DFT results

splitting of an adsorbed H$_{2}$ molecule into 2 H adatoms on F-precovered Mo(110), F coverage 10.7 nm⁻², surface cell area 1.12 nm² by rev-vdW-DF2 (remark: this method missed its lab check on clean surfaces' barriers; an adsorbed state may be short-lived; the layer has a lower arrangement that the search missed) => reaction barrier measured from the adsorbed reactant 0.29 eV
the reaction N2H4* → 2 NH2* on Ru(10-15) by r²SCAN+rVV10//rev-vdW-DF2 (remark: the same calculation in rev-vdW-DF2 missed its lab check) => reaction barrier measured from the adsorbed reactant 0.39 eV, apparent activation barrier, referenced to the gas-phase reactant -1.85 eV